According to rVV10, AuGaTe2 (P1) has a formation energy of -0.14 eV per atom.

At the DFT-r2SCAN level, Cu3VS2Te2 (No. 35) shows a volume of 22.5 Å³ per atom.

At the DFT-HSE06 level, MgCdGe2As4 (I-4) (+2% uniaxial strain along [100], other dimensions held) shows a calculated smallest direct gap of 0.877 eV, an energy relative to the unstrained cell of 2.857 meV/atom and a uniaxial stress, positive in tension of 1.816 GPa.

According to MS2, HfTi2Os3Al6 (No. 44) (remark: doubtful: it includes the strain energy of another functional's geometry) has a formation energy of -0.46 eV per atom.

At the TASK level, YAlO3 (P21/m) shows a calculated smallest direct gap of 7.118 eV.

According to LAK, Ba2MgSe3 (No. 71) has a formation energy of -1.84 eV per atom.

At the HSE06+D3(BJ) level, LuFClI (No. 160) shows a calculated band gap of 3.95 eV.

According to MACE-MPA-0+D3(BJ) (machine-learned potential), CuV2O6 (No. 2) (uniaxially strained by -1% along [001]) (remark: without LO-TO splitting) has a highest zone-center phonon of 839 cm⁻¹.